Computed values

Compound & Case & Functional & Remark & Activation barrier from the adsorbed state [eV] \\
\hline
Si(100)-(2×1), with one NH2 and one H on each dimer, and every NH2 on the same side of the row & reaction N-H* + Ru(EtCp)2 → N-Ru(EtCp)* + EtCpH (Ru(EtCp)2 = bis(ethylcyclopentadienyl)ruthenium) at a full inhibitor layer of butanethiol (bound by BuSH + NH2* → C4H9S* + NH3; 3.4 per nm²), less one molecule per cell,, 1.18 nm² cell & r2SCAN+rVV10 & not checked against measurements; crowded by its periodic images & 3.39 \\
clean TiN(100) surface & reaction [C4H11Si]* + Ru(tmm)(CO)3 → [C4H11Si]Ru(tmm)(CO)2* + CO (Ru(tmm)(CO)3 = tricarbonyl(trimethylenemethane)ruthenium) at a full inhibitor layer of butylsilane (bound by SiH3(nBu) → SiC4H11* + ½ H2; 5.6 per nm²), 1.78 nm² cell & rev-vdW-DF2//r2SCAN+rVV10 & not checked against measurements; from a constrained structure, not a true saddle; its electronic state is in doubt; other bonds change too & 6.96 \\